{"compound": "4H-silicon carbide", "system": "gold replacing silicon, 4H, Si(h) site, neutral charge state, 3 unpaired electrons, defect concentration 1×10²⁰ cm⁻³, T = 300 K, RTA", "method": "r2SCAN + T-matrix and Boltzmann transport", "remark": "this method missed its lab check; leaves out scattering by the defect's spin or reorientation", "phonon frequency (below which 50% of the heat is carried) [THz]": 6.1, "phonon mean free path (below which 50% of the heat is carried) [nm]": 110}